First-principles data

With harmonic transition-state theory on RPBE//rev-vdW-DF2, we obtain for SiH3N(CH3)2* → N(CH3)2* + SiH3* on CH2CHCH2-precovered (1.7 nm⁻²) Ni/Si-terminated NiSi(111) (in-plane cell area 1.16 nm²) (remark: an adsorbed state may be short-lived; may be too fast, as any rise to the separated fragments isn't counted; the reactant is unbound in this method, so this means little) a log10 of the forward rate constant in s⁻¹ (200 °C) of 11.4, a log10 of the forward rate constant in s⁻¹ (300 °C) of 11.7 and a log10 of the forward rate constant in s⁻¹ (400 °C) of 11.9.

Calculations on an isolated Ni adatom on Mo(211) with transition-state theory on RPBE with r2SCAN+rVV10's prefactor (remark: the same calculation in r2SCAN+rVV10 missed its lab check on barriers) yield a rate per path of hopping in the easiest direction (25 °C) of 1.2e+06 s⁻¹, a rate per path of hopping in the easiest direction (100 °C) of 2.3e+07 s⁻¹, a rate per path of hopping in the easiest direction (250 °C) of 7e+08 s⁻¹ and a rate per path of hopping in the easiest direction (400 °C) of 4.6e+09 s⁻¹.

With harmonic transition-state theory on optB88-vdW//rev-vdW-DF2, we obtain for the Al(C2H5)Cl* → Al(C2H5)* + Cl* step on a η2-CuAl(001) slab with Al/Cu termination, Miller indices referred to axes b < c < a (remark: the same calculation in rev-vdW-DF2 missed its lab check on barriers) a log10 of the forward rate constant in s⁻¹ (200 °C) of 6.9, a log10 of the forward rate constant in s⁻¹ (300 °C) of 7.9, a log10 of the forward rate constant in s⁻¹ (400 °C) of 8.6 and a log10 of the backward rate constant in s⁻¹ (300 °C, per site at unit coverages) of 8.0.

Calculations on an O vacancy near the interface of SiO2 on the polar faces of 4H-SiC (5.6 Å into the amorphous SiO2 from interface 2, the C face, (000-1), of 4H-SiC against SiO2, total charge 0, reaction: Si-Si + H2 → Si-H + H-Si) with r2SCAN + harmonic transition-state theory (remark: one path at one site in one model; only H's modes are counted; no tunnelling; not checked against measurements) yield a kinetic isotope effect on the forward rate, hydrogen over deuterium (at 125 °C) of 1.5, a kinetic isotope effect on the forward rate, hydrogen over deuterium (at 400 °C) of 1.8, a kinetic isotope effect on the reverse rate, hydrogen over deuterium (at 125 °C) of 2.4 and a kinetic isotope effect on the reverse rate, hydrogen over deuterium (at 400 °C) of 1.8.

With r²SCAN, we obtain for an O atom (bonded to 1 Ga and 3 Zn at 1.89 to 2.12 Å) in In-Ga-Zn oxide (amorphous, 5:1:6 metal atomic ratio) (non-defective cell, melt-quench realization 6) (remark: such values missed their lab check; a learned potential made the glass) a quadrupole coupling C_Q of ¹⁷O of -2.19 MHz and a field-gradient asymmetry η of 0.34.

Calculations on a Ga atom (bonded to 4 O; 2.37 Å from the defect) at interstitial H (charge -1; as a hydroxyl; nearest metals Ga at 2.4 Å, Zn at 2.4 Å, Zn at 2.8 Å, Zn at 3.0 Å and Zn at 3.1 Å) in amorphous oxide of Ga and Zn in the atomic ratio 1:5 with r²SCAN (remark: such values missed their lab check; a learned potential made the glass; metals trap two of the electrons, and in HSE06 such forms are almost never as stable as charge +1; includes a lasting rearrangement of the glass) yield a quadrupole coupling C_Q of ⁷¹Ga of -5.6 MHz and a field-gradient asymmetry η of 0.83.

Calculations on F on N's site with added H near the interface of Al2O3 on GaN(0001) (in the GaN, 6.2 Å away from interface 1 with Al2O3, gallium face (0001)) with r²SCAN (remark: one site in one model; its depth differs with its charge; not checked against measurements) yield a binding energy (positive if bound) relative to a free H atom (charge +2 before and after) of 0.00 eV.

Calculations on gaseous FNO (name: nitrosyl fluoride) with G0W0@ωB97X-D3(BJ)//ωB97X-D3(BJ) (remark: not checked against measurements) yield a binding energy of occupied level 5 (counted from the highest, with levels of like energy grouped) of 20.1 eV, a binding energy of occupied level 6 (counted from the highest, with levels of like energy grouped) of 23.7 eV, a binding energy of occupied level 7 (counted from the highest, with levels of like energy grouped) of 36.7 eV and a binding energy of occupied level 8 (counted from the highest, with levels of like energy grouped) of 40.1 eV.